DFT results

| Compound | Symmetry | Functional | Result |
|---|---|---|---|
| Y3SbAs2 | P-3m1 | r2SCAN+rVV10 | imaginary part of the dielectric constant due to interband transitions at 0.5 eV 4.1; imaginary part of the dielectric constant due to interband transitions at 0.75 eV 3.4; imaginary part of the dielectric constant due to interband transitions at 1 eV 7.9; imaginary part of the dielectric constant due to interband transitions at 1.25 eV 12; imaginary part of the dielectric constant due to interband transitions at 1.5 eV 11; imaginary part of the dielectric constant due to interband transitions at 2 eV 11 |
| NiRh2Al3 | P4/mmm | DFT-r2SCAN | imaginary part of the dielectric constant due to interband transitions at 0.5 eV 31; imaginary part of the dielectric constant due to interband transitions at 0.75 eV 39; imaginary part of the dielectric constant due to interband transitions at 1 eV 33; imaginary part of the dielectric constant due to interband transitions at 1.25 eV 24; imaginary part of the dielectric constant due to interband transitions at 1.5 eV 17; imaginary part of the dielectric constant due to interband transitions at 2 eV 12 |
| Sr2In2Bi2P | C2/m | r2SCAN+rVV10 | imaginary part of the dielectric constant due to interband transitions at 3 eV 11; imaginary part of the dielectric constant due to interband transitions at 5 eV 5.7 |
| Ta4NbW3 | Pmmm | DFT-r2SCAN | imaginary part of the dielectric constant due to interband transitions at 3 eV 17; imaginary part of the dielectric constant due to interband transitions at 5 eV 22 |
| Y2ScGaO | P4/mmm | DFT-r2SCAN | imaginary part of the dielectric constant due to interband transitions at 0.5 eV 1.4; imaginary part of the dielectric constant due to interband transitions at 0.75 eV 9.0; imaginary part of the dielectric constant due to interband transitions at 1 eV 19; imaginary part of the dielectric constant due to interband transitions at 1.25 eV 23; imaginary part of the dielectric constant due to interband transitions at 1.5 eV 25; imaginary part of the dielectric constant due to interband transitions at 2 eV 25 |
| SrAu3Ga | P63/mmc | DFT-r2SCAN | imaginary part of the dielectric constant due to interband transitions at 3 eV 7.6; imaginary part of the dielectric constant due to interband transitions at 5 eV 4.4 |
| La5IrAg2 | Pbam | DFT-r2SCAN | imaginary part of the dielectric constant due to interband transitions at 0.5 eV 91; imaginary part of the dielectric constant due to interband transitions at 0.75 eV 55; imaginary part of the dielectric constant due to interband transitions at 1 eV 37; imaginary part of the dielectric constant due to interband transitions at 1.25 eV 30; imaginary part of the dielectric constant due to interband transitions at 1.5 eV 26; imaginary part of the dielectric constant due to interband transitions at 2 eV 14 |
| CaLaZn2Ga2 | P-3m1 | DFT-r2SCAN | imaginary part of the dielectric constant due to interband transitions at 3 eV 9.6; imaginary part of the dielectric constant due to interband transitions at 5 eV 8.5 |
| Y2Ir5Ga4 | Fmmm | DFT-r2SCAN | imaginary part of the dielectric constant due to interband transitions at 0.5 eV 78; imaginary part of the dielectric constant due to interband transitions at 0.75 eV 72; imaginary part of the dielectric constant due to interband transitions at 1 eV 36; imaginary part of the dielectric constant due to interband transitions at 1.25 eV 26; imaginary part of the dielectric constant due to interband transitions at 1.5 eV 19; imaginary part of the dielectric constant due to interband transitions at 2 eV 16 |
| Y3Pt2Si4 | C2/m | DFT-r2SCAN | imaginary part of the dielectric constant due to interband transitions at 3 eV 9.3; imaginary part of the dielectric constant due to interband transitions at 5 eV 9.5 |
| La3Pd2Au | R-3c | DFT-r2SCAN | imaginary part of the dielectric constant due to interband transitions at 3 eV 7.1; imaginary part of the dielectric constant due to interband transitions at 5 eV 5.7 |
| Hf8C4N | R-3m | DFT-r2SCAN | imaginary part of the dielectric constant due to interband transitions at 0.5 eV 68; imaginary part of the dielectric constant due to interband transitions at 0.75 eV 37; imaginary part of the dielectric constant due to interband transitions at 1 eV 22; imaginary part of the dielectric constant due to interband transitions at 1.25 eV 17; imaginary part of the dielectric constant due to interband transitions at 1.5 eV 15; imaginary part of the dielectric constant due to interband transitions at 2 eV 15 |